DFT results

Q: What does DFT (PBEsol) give for the (11-20) surface of FeMnSSe (R3m) (7.0 Å film) (remark: doubtful)?
A: The surface energy γ is 0.59 J m-2.

Task: estimate the DFT (PBE) result for HfTiCo3GeSi3 (Pm).
Answer: crystallographic density D_x 7.547 g/cm³, average nearest-neighbour interatomic distance 2.397 Å, unit cell dimension a 5.971 Å, lattice parameter b 3.906 Å, unit-cell parameter c 6.008 Å and angle between the a and c axes of the conventional cell 118.4 °